First-principles data

- NaLi2IBr2 in Cmc2_1: hybrid DFT (HSE06) calculated E_gap 5.36 eV
- Rb2USi4O12 in P-1: hybrid DFT (HSE06) calculated E_gap 4.84 eV